When orthorhombic silicon(IV) sulfide ([010] axis strained uniaxially by -0.75%) is calculated with PBE+D3(BJ), the longest distance from Si to its first shell of neighbours is 2.140 Å and the mean transverse strain is 0.297 %. When ordered ZnS0.5Se0.5 (P-4m2) (+2.4% biaxial strain in (110), no Poisson relaxation) is calculated with GW (G₀W₀@PBEsol), the calculated smallest direct gap is 2.098 eV. We ran MACE-MPA-0 (machine-learned potential) on NaLiFe2O4 (P2/m) and found that its shear modulus (Hill average) is 65.84 GPa, its Young's modulus (Hill average) is 168.0 GPa, its Poisson's ratio (Hill average) is 0.276, its longitudinal speed of sound in a polycrystal is 7.257 km/s, its transverse speed of sound in a polycrystal is 4.036 km/s and its elastic Debye temperature is 610.0 K. When intermetallic YFe3 (R-3m) ([0001] axis strained uniaxially by +0.75%) is calculated with CHGNet 0.3.0 (machine-learned potential), the energy relative to the unstrained cell is 0.256 meV/atom and the uniaxial stress, positive in tension is 0.735 GPa.